Computed values

We ran r2SCAN on K$_{3}$YbB$_{2}$O$_{6}$ [Pnnm] and found that its magnetic polarization J is 0.068 T. When Fe$_{3}$Ti$_{2}$Ge [P6$_{3}$/mmc] is calculated with r2SCAN, the magnetic polarization J is 0.60 T and the spin polarisation at the Fermi level is 34 %. When NpCaF$_{6}$ [Fm$\bar{3}$m] is calculated with r2SCAN, the magnetic polarization J is 0.20 T. When Cu$_{6}$Eu$_{2}$P$_{5}$ [I4/mmm] is calculated with r2SCAN, the magnetic polarization J is 0.80 T and the spin polarisation at the Fermi level is 38 %. When CoFe$_{6}$ [C2/m] is calculated with r2SCAN, the magnetic polarization J is 2.54 T and the spin polarisation at the Fermi level is -54 %. We ran r2SCAN on Pt$_{3}$Co$_{4}$ [I4/mmm] and found that its magnetic polarization J is 1.14 T and its spin polarisation at the Fermi level is -59 %. When Pt$_{6}$MnNb [P4/mmm] is calculated with r2SCAN, the magnetic polarization J is 0.47 T and the spin polarisation at the Fermi level is 6 %. When Co$_{16}$Y$_{4}$B$_{3}$C [P$\bar{6}$m2] is calculated with r2SCAN, the magnetic polarization J is 0.69 T and the spin polarisation at the Fermi level is -30 %. When MnBi$_{2}$K$_{3}$Se$_{6}$ [C2/m] is calculated with r2SCAN+rVV10, the magnetic polarization J is 0.14 T and the spin polarisation at the Fermi level is 100 %. When Y2Rh3Ge5 [Ibam] is calculated with r2SCAN, the magnetic polarization J is 0.009 T and the spin polarisation at the Fermi level is 9 %. When Gd3RhAl3Ge2 [P-62m] is calculated with r2SCAN, the magnetic polarization J is 1.40 T and the spin polarisation at the Fermi level is 18 %. We ran r2SCAN+rVV10 on PuPaSe$_{4}$ [P4/mmm] and found that its magnetic polarization J is 0.37 T and its spin polarisation at the Fermi level is 100 %. We ran r2SCAN+rVV10 on TiUK$_{2}$Se$_{4}$ [P2/m] and found that its magnetic polarization J is 0.22 T. When Co$_{8}$La$_{3}$SrP$_{8}$ [P4/mmm] is calculated with r2SCAN, the magnetic polarization J is 0.19 T and the spin polarisation at the Fermi level is 17 %. When CrIn$_{2}$LiBr$_{6}$ [P2$_{1}$/c] is calculated with r2SCAN+U+rVV10, the magnetic polarization J is 0.13 T. When La3ScSi2 [Immm] is calculated with r2SCAN, the magnetic polarization J is 0.14 T and the spin polarisation at the Fermi level is 15 %. When GaNi$_{14}$Si [P4/mmm] is calculated with r2SCAN, the magnetic polarization J is 0.55 T and the spin polarisation at the Fermi level is -75 %. We ran r2SCAN+rVV10 on C$_{8}$H$_{4}$CuN$_{4}$NiS$_{4}$ [P4$_{2}$/mmc] and found that its magnetic polarization J is 0.031 T and its spin polarisation at the Fermi level is -58 %. We ran r2SCAN on Co$_{5}$Ge$_{2}$ [P6$_{3}$cm] and found that its magnetic polarization J is 0.91 T and its spin polarisation at the Fermi level is -53 %. We ran r2SCAN on PuLi$_{2}$Rb$_{3}$F$_{9}$ [P$\bar{3}$m1] and found that its magnetic polarization J is 0.19 T. We ran r2SCAN on Ru$_{4}$MnTi$_{5}$ [P4/mmm] and found that its magnetic polarization J is 0.045 T and its spin polarisation at the Fermi level is -37 %. When Ir$_{6}$CrMo [P4/mmm] is calculated with r2SCAN, the magnetic polarization J is 0.23 T and the spin polarisation at the Fermi level is 43 %. We ran r2SCAN+U on Mn$_{2}$Ba$_{4}$NaO$_{9}$ [P321] and found that its magnetic polarization J is 0.24 T and its spin polarisation at the Fermi level is 100 %. When Ag2NpBr5 [P1] is calculated with r2SCAN+rVV10, the magnetic polarization J is 0.20 T. When InPd$_{6}$Ba$_{12}$ [Im$\bar{3}$] is calculated with r2SCAN, the magnetic polarization J is 0.047 T and the spin polarisation at the Fermi level is 15 %. We ran r2SCAN on PdAgRb$_{2}$F$_{6}$ [Fm$\bar{3}$m] and found that its magnetic polarization J is 0.071 T and its spin polarisation at the Fermi level is 100 %. When Pd12Au3Ge [P4/mmm] is calculated with r2SCAN, the magnetic polarization J is 0.021 T and the spin polarisation at the Fermi level is -8 %. When Mn$_{2}$Tl$_{3}$LiCl$_{9}$ [P$\bar{3}$m1] is calculated with r2SCAN+U, the magnetic polarization J is 0.29 T and the spin polarisation at the Fermi level is 100 %. We ran r2SCAN+U on NpRb$_{4}$F$_{10}$ [I4/m] and found that its magnetic polarization J is 0.039 T and its spin polarisation at the Fermi level is 100 %. We ran r2SCAN on Co$_{12}$CaB$_{6}$ [R$\bar{3}$m] and found that its magnetic polarization J is 0.65 T and its spin polarisation at the Fermi level is -22 %. We ran r2SCAN on Pd$_{2}$CuAgF$_{8}$ [P$\bar{1}$] and found that its magnetic polarization J is 0.15 T and its spin polarisation at the Fermi level is -100 %. When Hg2PuCl8 [P-1] is calculated with r2SCAN+rVV10, the magnetic polarization J is 0.15 T.